DFT results

Compound  Space group  System  Functional  Remark  Result
Ni5GeAs2  -  (001) film, about 11 Å thick (on the ordered crystal's own axes), with Sb for the outermost As  HSE  -  computed electronic band gap 0.00 eV
CoFeNiO4  Imma  -  GGA-PBEsol  doubtful  DOS within ~0.4 eV of E_F 0.385 states/eV per atom; near-E_F spin polarization -40.54 %; highest spin moment of any atom 3.256 Bohr magnetons